Computed values

* Cu16Zn8Sn7RuSe24S8 [P1]: DFT-r2SCAN shear modulus 29 GPa, Young's modulus 75 GPa
* InTe2 [Cmcm]: r2SCAN+rVV10 volume 30.8 Å³ per atom
* Rb4RuO4 [C2/m]: DFT-r2SCAN bulk modulus 31 GPa
* CuZn2AlSe4 [I-4], neutral Se-site vacancy (V_Se), selenium-rich environment: DFT-r2SCAN formation energy 3.67 eV
* SrMo2O5(SeO3)2 [P-1]: r2SCAN+rVV10 magnetic moment 0.00 μB per atom
* ZrSn2O6 [P-31m], interstitial H (H_i): r2SCAN, against HSE06's band edges defect's donor level, below the conduction-band bottom 0.47 eV, defect's acceptor level, above the valence-band top 4.74 eV, defect's deepest level, from the nearer band edge 0.47 eV, formation energy of interstitial H⁺ at the valence-band top, from H2 gas -2.68 eV
* CuGe12Si16P3 [P1], interstitial F: DFT-r2SCAN (remark: may include the filling of a band) binding energy of one added F atom 2.37 eV
* Nb2Cr2C3 [R-3m]: DFT-r2SCAN formation energy -0.34 eV per atom
* SrMg2Ga2N4 [Cm]: HSE06 with spin-orbit coupling where it matters, over all directions electron effective mass 0.24 electron masses
* Ca7NiSc16Se32 [C2/m], (010) surface: DFT-r2SCAN (remark: perhaps lowered by a distortion) surface energy 0.48 J/m²
* ReFe15Pt40 [P1]: DFT-r2SCAN magnetic moment 1.10 μB per atom
* HfNbO4 [I41md]: r2SCAN, quasi-harmonic to first order mean linear thermal expansion at 300 K by r2SCAN 0.1 10⁻⁶/K, mean linear thermal expansion from 300 to 1000 K by r2SCAN 0.5 10⁻⁶/K, mean Grüneisen parameter at 300 K by r2SCAN 0.04, thermal pressure coefficient at 300 K by r2SCAN 0.10 MPa/K